DFT (LDA) predicts that Mo2N (I41/amd, #141) (+2% uniaxial strain parallel to [001]) has an electronic DOS in a window of about ±0.2 eV centered on the Fermi energy of 0.663 states/eV per atom, a strain energy Es of 4.435 meV atom⁻¹ and a longitudinal stress in uniaxial tension (+) or compression (−) of 6.452 GPa.
PW91 gives NiCoSi4 (R-3m, #166) ((0001) plane strained biaxially by +3%) an electronic DOS in a window of about ±0.2 eV centered on the Fermi energy of 0.211 states/eV per atom.
DFT-r2SCAN predicts that MoWZrC2 (R3m, #160) has an electronic DOS in a window of about ±0.2 eV centered on the Fermi energy of 0.632 states/eV per atom.
DFT-PBEsol gives Ba2BiNbO6 (P4/mmm) an electronic DOS in a window of about ±0.2 eV centered on the Fermi energy of 0.125 states/eV per atom.